First-principles data

Cl6EuFr2Li [No. 225] by r2SCAN+rVV10 shifted to the HSE06 gap => refractive index at long wavelengths 1.76, electronic permittivity 3.11, refractive index at 589 nm 1.86, onset of direct absorption at 1 per μm 2.38 eV, calculated onset above band gap 0.08 eV, onset of direct absorption at 10 per μm 2.60 eV
Ag2HgGeTe3Se [Cm] by r2SCAN+rVV10 shifted to the HSE06 gap => refractive index at long wavelengths 3.51, electronic permittivity 12.3, refractive index at 589 nm 3.29, birefringence at long wavelengths 0.452, birefringence at 589 nm 0.488, onset of direct absorption at 1 per μm 0.57 eV
O2Ta [No. 88] by r2SCAN shifted to the HSE06 gap => refractive index at long wavelengths 3.00, electronic permittivity 8.99, refractive index at 589 nm 3.19, birefringence at long wavelengths 0.224, birefringence at 589 nm 0.355, onset of direct absorption at 1 per μm 1.44 eV
Br6Cs2FeLi [No. 225] by r2SCAN+U+rVV10 shifted to the HSE06 gap => refractive index at long wavelengths 2.00, electronic permittivity 3.98, refractive index at 589 nm 2.18, onset of direct absorption at 1 per μm 2.52 eV, calculated onset above band gap 0.21 eV, onset of direct absorption at 10 per μm 2.77 eV
C10H8AgCuN5O8 [No. 2] by r2SCAN+rVV10 shifted to the HSE06 gap => refractive index at long wavelengths 1.79, electronic permittivity 3.20, refractive index at 589 nm 1.83, birefringence at long wavelengths 0.285, birefringence at 589 nm 0.316, Abbe number 22
InMoO4 [No. 15] by r2SCAN+U shifted to the HSE06 gap => refractive index at long wavelengths 2.37, electronic permittivity 5.61, refractive index at 589 nm 2.55, birefringence at long wavelengths 0.186, birefringence at 589 nm 0.256, onset of direct absorption at 1 per μm 2.25 eV
CoV3O8 [P1] by r2SCAN+U shifted to the HSE06 gap => refractive index at long wavelengths 1.87, electronic permittivity 3.50, refractive index at 589 nm 2.07, birefringence at long wavelengths 0.038, birefringence at 589 nm 0.062, onset of direct absorption at 1 per μm 2.29 eV
B5HO10Sr2 [No. 14] by r2SCAN shifted to the HSE06 gap => refractive index at long wavelengths 1.61, electronic permittivity 2.59, refractive index at 589 nm 1.62, birefringence at long wavelengths 0.044, birefringence at 589 nm 0.046, Abbe number 81
Ba2O5RbSb [No. 71] by r2SCAN shifted to the HSE06 gap => refractive index at long wavelengths 1.87, electronic permittivity 3.48, refractive index at 589 nm 1.90, birefringence at long wavelengths 0.044, birefringence at 589 nm 0.047, Abbe number 37
LiBaVF6 [C2] by r2SCAN+U shifted to the HSE06 gap => refractive index at long wavelengths 1.47, electronic permittivity 2.16, refractive index at 589 nm 1.48, birefringence at long wavelengths 0.014, birefringence at 589 nm 0.015, Abbe number 78
Sr3CdBr6Cl2 [C2/m] by r2SCAN+rVV10 shifted to the HSE06 gap => refractive index at long wavelengths 1.76, electronic permittivity 3.10, refractive index at 589 nm 1.79, birefringence at long wavelengths 0.028, birefringence at 589 nm 0.030, Abbe number 33
CoO6Y3 [No. 36] by r2SCAN+U shifted to the HSE06 gap => refractive index at long wavelengths 1.99, electronic permittivity 3.96, refractive index at 589 nm 2.05, birefringence at long wavelengths 0.108, birefringence at 589 nm 0.132, Abbe number 23
tetragonal FOY by r2SCAN shifted to the HSE06 gap => refractive index at long wavelengths 1.76, electronic permittivity 3.11, refractive index at 589 nm 1.78, birefringence at long wavelengths 0.062, birefringence at 589 nm 0.067, Abbe number 58; vs expt.: refractive index = 1.682 (tetragonal, at 589 nm, least principal value)
LiO8SmW2 [No. 2] by r2SCAN shifted to the HSE06 gap => refractive index at long wavelengths 2.05, electronic permittivity 4.22, refractive index at 589 nm 2.10, birefringence at long wavelengths 0.076, birefringence at 589 nm 0.085, Abbe number 31
C4KLaN8Si [No. 18] by r2SCAN shifted to the HSE06 gap => refractive index at long wavelengths 1.77, electronic permittivity 3.12, refractive index at 589 nm 1.80, birefringence at long wavelengths 0.390, birefringence at 589 nm 0.426, Abbe number 30
O7Ti4 [No. 1] by r2SCAN+U shifted to the HSE06 gap => refractive index at long wavelengths 2.75, electronic permittivity 7.54, refractive index at 589 nm 1.80, birefringence at long wavelengths 0.372, birefringence at 589 nm 0.546, onset of direct absorption at 1 per μm 1.26 eV